At the DFT (r2SCAN) level, BaRuSbO6 [P312] (T = 300 K) shows a frequency below which phonons contribute 50% of κ_L in 100 nm grains of 80 cm-1 and a frequency below which phonons contribute 90% of κ_L in 100 nm grains of 271 cm-1.

At the DFT (r2SCAN) level, the calcium gallium oxide Ca5Ga6O14 [Cmc21] shows a maximum thickness-shear electromechanical coupling coefficient k² of 0.2 %, a largest effective e_31 of a substrate-clamped film of 0.13 C/m² and a maximum energy harvesting figure of merit of 0.2 GPa.